DFT results

Sc11Se12 [Cmmm, orthorhombic] by r2SCAN meta-GGA → minimum plasma energy over polarizations 3.80 eV, second-highest principal plasma energy divided by the highest 0.93, solar absorptivity of a planar surface 46 %, visible light transmittance of a film 10 nm thick 86 %, −ε1/ε2 at 633 nm 0.63, 633 nm reflectivity 39 %
Li2Ti3O6 [Fddd, orthorhombic], wavelength: 633, thickness: 10 by DFT (PBEsol) → minimum plasma energy over polarizations 2.29 eV, second-highest principal plasma energy divided by the highest 0.97, width of the transparency window above the lowest plasmon 0.97 eV, 633 nm reflectivity 14 %, −ε1/ε2 at 633 nm 0.00, CIELAB lightness 35
CaNbO3 [Pnma, orthorhombic] by r2SCAN meta-GGA → minimum plasma energy over polarizations 3.88 eV, second-highest principal plasma energy divided by the highest 0.95, solar absorptivity of a planar surface 48 %, visible light transmittance of a film 10 nm thick 96 %, −ε1/ε2 at 633 nm 0.96, 633 nm reflectivity 42 %
Ca3Ni2Sn7 [Cmmm], wavelength: 555, thickness: 200 by DFT (PBEsol) → minimum plasma energy over polarizations 2.83 eV, second-highest principal plasma energy divided by the highest 0.98, 555 nm reflectivity 52 %, −ε1/ε2 at 555 nm 0.00, CIELAB lightness 78, CIE a* 0.00